DFT results

At the dielectric-dependent r²SCAN hybrid on r²SCAN geometries level, Cr_Ga at an (a+c)-type threading mixed dislocation in gallium nitride [P63mc] (1/3⟨11-23⟩ dislocation on (1-100), line parallel to [0001], energetically preferred core among those found, defect–defect distance along the line 10.4 Å) (remark: the same calculation in r2SCAN missed its lab check in Si; may not be converged with the cell's size) shows a defect–dislocation binding energy at midgap E_F, q = 0 at the core and q = +1 in the bulk, positive for attraction of 1.12 eV.